Simulation summary

tetragonal Mn3Ni34O40 in I4/mmm was studied in Boltzmann equation in r²SCAN+U (remark: without scattering by spins), where its mean lattice thermal conductivity at 300 K by the Boltzmann equation in r2SCAN+U equals 16.43 W/(m K) and its mean lattice thermal conductivity in r2SCAN+U at 300 K in grains of 20 nm equals 4.36 W/(m K).